Calculated properties

Q: What does r2SCAN+U give for V3Si2O8 (space group Pc, No. 7)?
A: The net magnetization is 0.00 μ_B/atom.

Task: estimate the r²SCAN result for Hf3Sc3N5 (space group C2/m, No. 12).
Answer: net magnetization 0.00 μ_B/atom